DFT results

When an ordered monolayer of the thiol C11H24OS (R-SH → RS* + ½ H2, R = 11-hydroxyundecyl) on clean Cu(111) single-crystal surface (areal density 3.64 nm⁻², 1-molecule supercell) is calculated with BEEF-vdW on rev-vdW-DF2 geometries (remark: not checked against measurements), the WF of the uncoated surface is 4.99 eV.
When an ordered monolayer of the thiol C12H23F3S (R-SH → RS* + ½ H2, R = 12,12,12-trifluorododecyl) on clean Ru(0001) single-crystal surface (areal density 4.54 nm⁻², 2-molecule supercell) is calculated with optB88-vdW on rev-vdW-DF2 geometries (remark: not checked against measurements; noisy by about 0.05 eV), the WF of the uncoated surface is 5.32 eV.